DFT results

formula & symmetry & system & theory & result \\
\hline
primitive-mixed CuAu CZTS & - & $\mathrm{V_{Cu}}^{0}$, calculated in a cell of 32 atoms & DFT-HSE06 & computed largest E$_{g}$ near the Fermi energy 1.182 eV; computed highest occupied to lowest unoccupied eigenvalue gap 0.000 eV \\
Rb$_{4}$K$_{2}$Fe$_{2}$O$_{5}$ & Cm & - & HISS & computed largest E$_{g}$ near the Fermi energy 3.470 eV; computed highest occupied to lowest unoccupied eigenvalue gap 3.470 eV; largest on-site spin moment 3.360 Bohr magnetons \\